With GGA-PBEsol, we obtain for a germanium dopant on an oxygen site (Ge_O) (site 3 of 4) in TaVO5 (Pnma, #62) (substitution level 1/20) a total magnetic moment per cell of 1.999 μ_B.
Calculations on neutral ruthenium on the aluminum site (Ru_Al) (next to 5 Al, 8 Ru and 1 W) in WRu5Al4 (P4/mmm, #123) (supercell size: 40 atoms) with r²SCAN yield a maximum displacement of a host atom from its unrelaxed position of 0.106 Å.
Calculations on a Sr2NbN3(001) slab (C2/c, #15) (6.2 Å thick film) with r²SCAN yield an IP of 3.88 eV.
With r²SCAN+D3(BJ), we obtain for ordered MoS0.25Se1.25Te0.5 (P3m1, #156) a cell length a of 3.341 Å and a c-axis lattice parameter of 26.36 Å.